Q: What does r2SCAN+rVV10 give for the clean Ta-terminated θ-TaN(0001) surface with an adsorbed Ag_4 cluster (most favorable adsorption geometry found, cluster unreacted with the surface) (remark: this method missed its lab check; the program warned about an electronic state; the slab's magnetism may be an artefact)?
A: The energy gain per atom on clustering of isolated adatoms (positive if clustering is favourable) is 0.03 eV, the energy to remove one atom from the cluster as an isolated adatom is 0.10 eV, the energy per metal atom referenced to the bulk phase of the metal is -0.34 eV, the E_bind per atom, free-atom reference (positive = stable) is 3.51 eV and the E_2 + E_2 − E_N (adsorbed clusters, N the total number of atoms) is 0.17 eV.